- Al3PAs2 (No. 156), +1% biaxial strain in the (10-10) plane: HSE06+D3(BJ) theoretical direct gap E_g,dir 2.872 eV